Computed values

Calculations on InAgBaSe3 (space group P21/m, monoclinic) with r2SCAN+rVV10 yield a rigidity modulus of 20.6 GPa, an E-modulus of 53.3 GPa, a Poisson's ratio of 0.29, a density of 6.21 g/cm^3, a bulk modulus of 40.1 GPa and a universal anisotropy of 0.91.

With r2SCAN meta-GGA, we obtain for BiTeO3F (space group Pca21, orthorhombic) a rigidity modulus of 24.3 GPa, an E-modulus of 64.2 GPa, a Poisson's ratio of 0.32, a density of 7.35 g/cm^3, a bulk modulus of 59.8 GPa and a universal anisotropy of 1.8.

With r2SCAN meta-GGA, we obtain for Ti4CrAl3 (space group P4/mmm) a rigidity modulus of 57.2 GPa, an E-modulus of 149 GPa, a Poisson's ratio of 0.30, a density of 4.32 g/cm^3, a bulk modulus of 123 GPa and a universal anisotropy of 2.3.

With r2SCAN meta-GGA, we obtain for Ba2CuN2 (space group I4/mmm) a rigidity modulus of 26.0 GPa, an E-modulus of 68.7 GPa, a Poisson's ratio of 0.32, a density of 5.66 g/cm^3, a bulk modulus of 62.9 GPa and a universal anisotropy of 0.71.